Within revPBE, the (001) facet of C49-TiSi₂ (7.1 Å film) is found to have a density of electronic states g(E) within roughly 0.2 eV on either side of the Fermi level of 0.443 states/eV per atom. Within PBEsol, Y2In (P63/mmc) is found to have a density of electronic states g(E) within roughly 0.2 eV on either side of the Fermi level of 1.310 states/eV per atom.